Calculated properties

Within rev-vdW-DF2, substitutional N at a top-layer Si site of the Si-terminated ZrSi<sub>2</sub>(021) surface (axes c < a < b, N relaxes off the site) is found to have a vertical position of N above the clean surface's outermost atoms of 0.18 Å, a N off-centering distance of 2.12 Å, a r(N–nearest Si) of 1.76 Å, a r(N–nearest Zr) of 2.10 Å, a net Bader charge of N of -1.73 e and a Δr<sub>max</sub> (host atoms) of 0.21 Å.
the gas-phase dissociation Nb(O)H → NbO + H was studied in PBE0-D3(BJ)//ωB97X-D3(BJ) (remark: not checked against measurements), where its bond dissociation energy (BDE) at 0 K equals 2.58 eV.
Within ωB97M-V//r2SCAN+rVV10, the reaction O-H* + SiMe2(tBu)(NMe2) → O-SiMe2(tBu)* + HNMe2 (SiMe2(tBu)(NMe2) = (tert-butyl)(dimethylamino)dimethylsilane) on amorphous HfO2 with 6.7 OH per nm² (1.19 nm² cell) (remark: not checked against measurements; one patch of a glass that a learned potential made) is found to have a ΔE, separated reactants → adsorbed products of -1.44 eV, a reaction energy from the separated reactants to the separated products of -1.04 eV and a byproduct desorption energy, E<sub>des</sub> of 0.41 eV.
Within HSE06-D3(BJ)//r2SCAN+rVV10, tetrakis(dimethylamido)zirconium adsorbed on a full inhibitor layer of (dimethylamino)trimethylsilane (bound by SiMe3(NMe2) + H* → SiC3H9* + C2H7N; 3.0 per nm²) on hydroxylated monoclinic ZrO<sub>2</sub>(-111) with 4.5 bridging OH nm⁻² (1.33 nm² periodic slab model) (remark: not checked against measurements) is found to have an adsorption energy of the intact molecule, negative when bound of -0.80 eV.
The reaction [C2H2N3]* + Ru(tmm)(CO)3 → [C2H2N3]Ru(tmm)(CO)2* + CO (Ru(tmm)(CO)3 = tricarbonyl(trimethylenemethane)ruthenium) at a full inhibitor layer of 1,2,4-triazole (bound by triazole + NH2* → C2H2N3* + NH3; 3.4 per nm²), less one molecule per cell, on amorphous Si<sub>3</sub>N<sub>4</sub> surface with 4.3 NH<sub>2</sub> nm⁻² and 4.3 NH nm⁻² (lateral cell area 1.16 nm², under 10 Pa of gas) was studied in transition-state theory on r2SCAN+rVV10 (remark: not checked against measurements; from a constrained structure, not a true saddle; its edge-sharing tetrahedra may be unusually reactive; one patch of a glass that a learned potential made; the separated products may be too high; the slab has a lower form; with estimated vibrations), where its log10(r<sub>net</sub> / s⁻¹) per site at 150 °C, competing reactions neglected equals -4.1, its log10(r<sub>net</sub> / s⁻¹) per site at 250 °C, competing reactions neglected equals -3.3 and its log10(r<sub>net</sub> / s⁻¹) per site at 350 °C, competing reactions neglected equals -2.8.
Within r2SCAN, an O atom (bonded to 1 Ga and 2 Zn; 2.93 Å from the defect) at interstitial H (charge -1; as H on metal; nearest metals Zn at 1.6 Å, Zn at 1.8 Å, Zn at 2.8 Å, Zn at 3.2 Å and Ga at 3.3 Å) in amorphous GaZnO_x (Ga/Zn = 1/2) (remark: such values missed their lab check; a learned potential made the glass; usually not the lowest form at this charge; includes a lasting rearrangement of the glass) is found to have a C_Q(¹⁷O) of 4.69 MHz and a quadrupole asymmetry parameter η of 0.55.
an isolated pair of neutral Si atoms (lowest electronic state found, relative to the separate atoms) was studied in scalar-relativistic r2SCAN (remark: not checked against measurements), where its E<sub>int</sub> at R = 0.125 Å equals 10027.4 eV, its E<sub>int</sub> at R = 0.15 Å equals 7376.4 eV, its E<sub>int</sub> at R = 0.2 Å equals 4319.2 eV, its E<sub>int</sub> at R = 0.25 Å equals 2714.4 eV, its E<sub>int</sub> at R = 0.3 Å equals 1813.9 eV and its E<sub>int</sub> at R = 0.35 Å equals 1282.9 eV.
The reaction CuI(PMe3)* → CuI(PMe3)(g) at the added Cu atom (originally bonded to 3 Cu) on adatom on Cu(111) (in-plane supercell area: 1.37 nm2) was studied in RPBE//r2SCAN+rVV10 (remark: not checked against measurements), where its etch product desorption energy equals 0.68 eV.